{"formula": "YInBr6", "sg": "C2, monoclinic", "xc": "r2SCAN+rVV10", "interlayer d-spacing of the bulk [Å]": 6.35, "closest atomic contact between neighboring layers [Å]": 3.87}